| compound | symmetry | case | functional | volume [Å³/atom] |
|---|---|---|---|---|
| orthorhombic YC | Cmcm | - | WC | 15.6 |
| Bi3SbSeTe5 | R3m | +2% biaxial strain in the (0001) plane | GFN1-xTB (tight binding) | 29.9 |